First-principles data

Crystal & Case & Method & Remark & Static relative permittivity ε$_r$ normal to c at constant strain & κ$_{33}$ (static, fixed strain) \\
\hline
wurtzite ZnO with Mg on 50% of the cation sites & (0001) film at +1% biaxial strain, one quasi-random Zn24Mg24O48 cell & r²SCAN+rVV10 & not checked against measurements & 6.79 & 8.12 \\